compound	symmetry	theory	interband ε2 (3 eV)	interband ε2 (5 eV)
MgMn2RuC	P4/mmm	r2SCAN	12	7.4